{"formula": "Zr6NiSb2", "sg": "#189", "xc": "r2SCAN, Reuss's bound at 300 K", "B_R (300 K, r2SCAN) [GPa]": 116.9}
{"formula": "TiVN", "sg": "#129", "xc": "r2SCAN, Reuss's bound at 300 K", "B_R (300 K, r2SCAN) [GPa]": 233.0}